NbRuCo2 (Pmm2); DFT (PBEsol); a: 3.685 Å; b: 3.685 Å; lattice parameter c: 11.03 Å; volumetric mass density: 10.37 g/cm^3; ⟨d_NN⟩: 2.576 Å; minimum distance from Nb to its nearest neighbors: 2.532 Å
ZnFe4VO8 (Imm2); PBE+U; a: 5.980 Å; b: 6.095 Å; lattice parameter c: 8.607 Å
AgGaSeS (I212121); r2SCAN meta-GGA; a: 5.758 Å; b: 5.980 Å; lattice parameter c: 10.71 Å; volumetric mass density: 5.197 g/cm^3; ⟨d_NN⟩: 2.389 Å
ordered GeS0.5Se0.5 (R-3m); DFT (PBE); a: 3.925 Å; lattice parameter c: 19.21 Å; volumetric mass density: 4.983 g/cm^3; ⟨d_NN⟩: 2.755 Å